When Ta3Al5 in P4/mmm is calculated with DFT-PBE (remark: without LO-TO splitting), the ω_max(Γ) is 314 cm⁻¹.

When Ta6Mn4Au5 in Pnnm is calculated with DFT-PBE, the magnetic moment per atom is 0.00 μB/atom.

We ran DFT-PBE on Th2Zn17-type Nd2Fe15Ga2 and found that its volume is 13.8 A^3/atom.

We ran DFT-PBEsol on Ti2Ag in I4/mmm (lattice fixed to that of Zr2Ag) (remark: doubtful) and found that its electronic density of states near the Fermi level (within about 0.2 eV) is 0.660 states/eV per atom.

We ran DFT (LDA) on NbN in Fm-3m and found that its electronic density of states near the Fermi level (within about 0.2 eV) is 0.501 states/eV per atom and its average Fermi velocity is 8.191 10⁵ m/s.

We ran PET-OMAD-S (machine-learned potential) on GaAlNP in P3m1 (-2% isotropic strain within the (10-10) plane) (remark: without LO-TO splitting) and found that its ω_max(Γ) is 684 cm⁻¹.

When a nanosheet of Bi3Se4 is calculated with WC, the electronic density of states near the Fermi level (within about 0.2 eV) is 0.334 states/eV per atom.

We ran DFT-PBEsol on Ni2GeSi in Pmc21 (-2.4% isotropic strain within the (001) plane) and found that its electronic density of states near the Fermi level (within about 0.2 eV) is 0.265 states/eV per atom, its strain energy Es is 9.011 meV/atom and its mean biaxial stress (tension positive) is -4.631 GPa.